Simulation summary

According to optB88-vdW on rev-vdW-DF2 geometries, an ordered monolayer of the carboxylic acid C5H10O2 (R-COOH → RCOO* + H*, R = butyl, H* on a surface anion) on bare (0001) surface of α-Al2O3 (3.41 molecules/nm², 2 per cell) (remark: not checked against measurements; a surface atom has sunk, which raises the work function, and another form may be as low) has a reaction energy per molecule (from the uncoated surface and the gas, negative if favourable) of -2.73 eV. According to optB88-vdW on rev-vdW-DF2 geometries, an ordered monolayer of the sulfonic acid C4H10O3S (R-SO3H → RSO3* + ½ H2, R = butyl) on bare Ru(0001) substrate (3.17 molecules/nm², 1 per cell) (remark: not checked against measurements) has a reaction energy per molecule (from the uncoated surface and the gas, negative if favourable) of -2.24 eV. At the optB88-vdW on rev-vdW-DF2 geometries level, an ordered monolayer of the phosphonic acid C18H39O3P (R-PO(OH)2 → RPO3* + H2, R = octadecyl) on bare Cu(100) substrate (3.94 molecules/nm², 1 per cell) (remark: not checked against measurements) shows a reaction energy per molecule (from the uncoated surface and the gas, negative if favourable) of -3.44 eV. At the BEEF-vdW on rev-vdW-DF2 geometries level, an ordered monolayer of the amine C4H11N (R-NH2 → RNH2*, R = butyl) on bare Cu2O(111) (4.84 molecules per nm², 3 per cell) (remark: not checked against measurements; a non-stoichiometric surface may be more stable; not every molecule is bonded to the surface; includes a rearrangement of the surface) shows a reaction energy per molecule (from the uncoated surface and the gas, negative if favourable) of -1.27 eV.